First-principles data

| Compound | Space group | System | Theory | Remark | Result | observed |
|---|---|---|---|---|---|---|
| CaMnSi | P4/nmm | (100) surface, 3.9 Å film | RPBE | - | density of states within about 0.2 eV of the Fermi level 0.692 states/eV per atom; spin polarisation near the Fermi level -9.90 %; largest spin moment on one atom 3.394 μB | - |
| Co2Ni2Cu3Pd intermetallic | Pmm2, orthorhombic | - | GGA-PBEsol | doubtful: it includes the strain energy of another functional's geometry | energy of mixing from CoNiCu2 and CoNiPd2 in the Pmm2 structure 1.903 meV/atom | - |
| Cd4Zn2S3Se3 | P3m1 | neutral Zn interstitial, 36-atom cell, from the pure elements | GGA-PBE | - | defect formation energy 1.8 eV | - |
| cubic CsO4Cl | - | - | revTPSS | doubtful: it includes the strain energy of another functional's geometry | energy of formation -0.6 eV per atom | CsO4Cl (Pnma): formation enthalpy -443.1 kJ/mol (298 K) |
| Ga3AlN3As | P3m1, trigonal | nitrogen-site oxygen (site 3 of 3), 1 in 12 | GGA-PBEsol | doubtful: it includes the strain energy of another functional's geometry | substitution energy -1.1 eV | - |
| ordered In0.5Ga0.5Se | R3m, rhombohedral | ultrathin sheet, 4 layers | HSE06@PBE | - | calculated smallest direct gap 1.190 eV | - |
| CSi7 | Cm | (010) surface, 9.1 Å film | r²SCAN | - | work function 5.0 eV | - |
| ordered SnS0.5Se1.5 | P3m1, trigonal | neutral selenium vacancy (site 1 of 3), 24-atom cell, from the pure elements | revPBE+D3(BJ) | doubtful: it includes the strain energy of another functional's geometry | defect formation energy 1.6 eV | - |
| Ru2PtNi | Pmmm | (110) surface, 4.3 Å film | r²SCAN | - | mean distance to the nearest neighbour 2.515 Å; distance between the film's outermost nuclei 2.279 Å; shortest distance between two atoms 2.449 Å | - |
| Sn3SeTe2 | P-3m1, trigonal | - | GGA-PBEsol | - | energy of formation -0.3 eV per atom | - |
| NbOBrI | C2 | sheet, 1 layer | MACE-MPA-0+D3(BJ) (machine-learned potential) | - | energy of formation -1.6 eV per atom | - |
| ordered Mg0.25Zn0.75Se | P-43m, cubic | - | mBJ | - | calculated band gap 3.0 eV | - |
| scandium zinc indium oxide (Sc3Zn2InO8) | Cm, monoclinic | scandium-site zirconium (site 3 of 3), 1 in 6 | GGA-PBEsol | - | substitution energy 1.4 eV | - |
| MgZnTe2 | R3m | neutral Zn vacancy (site 1 of 2), 32-atom cell | optB88-vdW | doubtful: the moment doesn't fit the electron count, so bands are partly filled on this k-mesh | net spin moment of the cell 1.509 μB; largest spin moment on one atom 0.345 μB | - |
| EuLuHgCd intermetallic | I-4m2, tetragonal | - | MACE-MPA-0 (machine-learned potential) | - | energy of mixing from Eu2HgCd and Lu2HgCd in the Fm-3m structure 40.70 meV/atom | - |
| cesium tin lead iodide (Cs4Sn3PbI12) | Im-3m, cubic | - | optB88-vdW | - | mean electron mass 0.14 electron masses | - |
| Ge4TeS3 | Pm-3m | - | GGA-PBE | - | density 4.816 g/cm³; mean distance to the nearest neighbour 2.809 Å; lattice constant a 5.618 Å; mean distance from S to its 6 nearest neighbours 2.809 Å; mean distance from Te to its 6 nearest neighbours 2.809 Å | - |
| CoCrS2Br2 | - | ultrathin sheet | HSE | - | largest spin moment on one atom 2.734 μB | - |
| α-GeSe | - | - | GGA-PBE | doubtful: it includes the strain energy of another functional's geometry | energy of formation -0.2 eV per atom | formation enthalpy -50.3 kJ/mol (298.15 K) |
| cadmium manganese telluride (CdMnTe2) | P-3m1, trigonal | (11-20)-oriented surface, 6.4 Å film | GGA-PBE | - | density of states within about 0.2 eV of the Fermi level 0.336 states/eV per atom; spin polarisation near the Fermi level 33.62 %; largest spin moment on one atom 4.286 μB | - |
| In3GaScAlN6 | Cm | - | r²SCAN | - | volume 14 Å³ per atom | - |
| Li3InGa intermetallic | R3m, rhombohedral | (11-20)-oriented surface, 11.5 Å film | GGA-PBE | - | surface energy 0.7 J/m² | - |
| hafnon (HfSiO4) | - | - | PBE0@PBE | - | calculated band gap 8.2 eV | HfSiO4 (amorphous): band gap 6.0 eV |
| (11-20)-oriented ordered MgTe0.25Se0.75 surface | R3m, rhombohedral | 4.3 Å film | GGA-PBE | - | ionization potential 6.1 eV | - |